Simulation summary

Calculations on Ag₅LiF₆ [No. 12] with r2SCAN yield an energy offset between the first and second valence bands of 0.04 eV. With r2SCAN, we obtain for K2ZnF4 [I4/mmm] an energy offset between the first and second valence bands of 0.20 eV.